Sr$_{10}$As$_4$O$_3$ (space group I4/mmm) | r²SCAN+rVV10 | shear modulus 27.5 GPa | Young's modulus 69.4 GPa | lateral contraction ratio ν 0.26 | calculated density 4.65 g/cm3 | hydrostatic bulk modulus 48.6 GPa | universal anisotropy index A^U 0.04
Ba$_2$Zn$_4$Ge$_3$Si (space group P$\bar{4}$m2) | r2SCAN | shear modulus 39.1 GPa | Young's modulus 97.0 GPa | lateral contraction ratio ν 0.24 | calculated density 6.10 g/cm3 | hydrostatic bulk modulus 62.0 GPa | universal anisotropy index A^U 0.31